Simulation summary

## Br2PdTe (P2_1/m, monoclinic)
PBEsol results
remark: doubtful: the gap is so narrow that the bands may be inverted
m_h* (harmonic average over directions): 0.607 m_e

## EuLaZn3In (P3m1)
PBEsol results
volume per atom: 23 Å^3/atom

## Au4La3LuO4 (I4mm, tetragonal)
r²SCAN results
remark: without LO-TO splitting
maximum zone-center phonon frequency (no LO-TO splitting): 562 1/cm

## AuGeIn2Sr (I4mm, tetragonal), uniaxially strained by +1% along [110]
r²SCAN results
remark: without LO-TO splitting
maximum zone-center phonon frequency (no LO-TO splitting): 198 1/cm

## Pt5Pd (P2/m)
r²SCAN results
DOS within ~0.4 eV of E_F: 1.460 states/eV per atom

## BiI2PTe2 (Pm, monoclinic)
r²SCAN results
m_h* (harmonic average over directions): 1.269 m_e

## Cu2In (Cmcm, orthorhombic), 2 GPa
MS-B86bl results
volume per atom: 15 Å^3/atom

## Au4Bi3Ca4Sb (P-43m, cubic)
PET-MAD-S 1.6 (machine-learned potential) results
isotropic aggregate V_S: 1.752 km s⁻¹
θ_D^el: 193.5 K

## Ge5C (P21)
optB88-vdW results
remark: doubtful: it includes the strain energy of another functional's geometry
E_form: 0.5 eV atom⁻¹

## gamma′-tetracobalt nitride
PBEsol+DMFT results
largest long-lived d-shell local moment in the paramagnetic state: 1.722 μB
largest instantaneous d-shell magnetic moment: 1.914 μB

## GaIrLiTa (F-43m, cubic)
PBEsol results
calculated direct band gap: 1.510 eV

## Cs2K2P2Zn (R-3m, rhombohedral), (11-20)-plane biaxial strain: +1.5%
PBEsol results
lowest optical phonon frequency at Γ (imaginary shown as negative): 40.36 1/cm

## Ga2AsSb (Pmm2)
PET-MAD-S 1.6 (machine-learned potential) results
volume per atom: 26 Å^3/atom

## Nb2O8ScY (P2, monoclinic)
HSE06 results
remark: doubtful: the cell and its end members may not have kept one structure
enthalpy of mixing ΔH_mix from the P2/c end members ScNbO4 and YNbO4: 23.61 meV atom⁻¹

## ordered Na0.5Li0.5SnF3 (R3, rhombohedral)
HISS+SOC results
remark: doubtful
calculated direct band gap: 5.517 eV
m_h* (harmonic average over directions): 2.503 m_e
arithmetic mean of the Voigt and Reuss shear moduli: 5.91 GPa
isotropic Young's modulus in the Voigt–Reuss–Hill (VRH) scheme: 16.08 GPa
elastic constant C11: 39.91 GPa
elastic constant C12: 24.11 GPa

## Cs2O2S2W (C2/c, monoclinic)
r²SCAN results
E_form: -1.8 eV atom⁻¹